Simulation summary

Q: What does r2SCAN give for Be2Cd3STe4 [Imm2]?
A: The maximum distance from Cd to its first-shell neighbors is 2.844 Å.

Task: estimate the LAK result for HfCuAg [I4mm, No. 107].
Answer: DOS within ~0.2 eV of E_F 0.602 states/eV per atom and mean Fermi velocity ⟨v_F⟩ 2.777 10⁵ m/s